Simulation summary

| Compound | Space group | Case | Functional | Remark | Result |
|---|---|---|---|---|---|
| InAl₈ intermetallic | I4/mmm, #139 | (100)-oriented surface, 17.6 Å film | MS1 | doubtful: it includes the strain energy of another functional's geometry | γ_surf 1.0 J m⁻² |
| Mn₂VS₄ (manganese vanadium sulfide) | C2/m, #12 | (001)-oriented surface, 10.4 Å film | PBEsol | - | vacuum work function 5.2 eV |
| Mg₁₄CuBi intermetallic | P6̄m2, #187 | Al atom occupying a Mg lattice site (next to 12 Mg), 7.14% Al | LDA | - | density of electronic states g(E) within roughly 0.4 eV on either side of the Fermi level 0.405 states/eV per atom |
| W₃Mo₄ intermetallic | I4/mmm, #139 | neutral Mo vacancy (site 2 of 2), 35-atom cell, Mo-rich | HSE06 | doubtful: it includes the strain energy of another functional's geometry | ΔEf 4.0 eV |
| HfTiN (hafnium titanium nitride) | C2/m, #12 | (001)-oriented surface, 14.5 Å film | HSE06 | - | density of electronic states g(E) within roughly 0.2 eV on either side of the Fermi level 0.543 states/eV per atom |
| ε-Al₈Fe₅ | - | Ru atom occupying a Fe lattice site (13-fold site), 1 in 10 | PET-OMat-S (machine-learned potential) | - | substitution energy -0.6 eV |
| SrScSb | P4/nmm | neutral Sr interstitial, 24-atom cell | HISS | - | density of electronic states g(E) within roughly 0.4 eV on either side of the Fermi level 0.520 states/eV per atom |
| L10 PtNi | - | Al atom occupying a Ni lattice site, 1 in 16 | r2SCAN | - | substitution energy -2.2 eV |
| Ga₂Se₂Te | I4₁md, #109 | Br atom occupying a Se lattice site, 1 in 16 | r2SCAN | - | theoretical largest energy gap near the Fermi level 1.995 eV; theoretical electronic gap between occupied and empty levels 0.000 eV |
| CaPdAu | C2/m | neutral Au-on-Ca antisite, 36-atom cell, from the pure elements | PET-MAD-S 1.6 (machine-learned potential) | - | ΔEf 0.8 eV |
| Sn₂GeSe₆ | C2/m, #12 | - | r2SCAN+D3(BJ) | - | volume per atom 25 A^3/atom |
| SrB4O7 | Pmn21 | N substituting for O (site 3 of 4), 1 in 28 | r2SCAN | doubtful: the cell isn't fully relaxed | cell spin magnetic moment 1 Bohr magnetons; largest local spin magnetic moment μ_spin 0.500 Bohr magnetons |
| RuPdP | F-43m | (110) surface, 9.8 Å film | WC | doubtful: it includes the strain energy of another functional's geometry | γ_surf 1.8 J m⁻² |
| TiAgCu4 | F-43m | Au substituting for Cu, 1 in 16 | r2SCAN | - | density of electronic states g(E) within roughly 0.4 eV on either side of the Fermi level 0.595 states/eV per atom |
| MgCdZn₄S₆ (magnesium cadmium zinc sulfide) | R3, #146 | Hg atom occupying a Cd lattice site, 1 in 4 | r2SCAN | - | length of lattice vector a 6.747 Å; cell length c 19.18 Å; mean dopant-site bond length (CN = 4) 2.533 Å; relative change in volume per atom 0.085 % |
| B1 hafnium nitride | - | - | r2SCAN-L | - | density of electronic states g(E) within roughly 0.4 eV on either side of the Fermi level 0.300 states/eV per atom |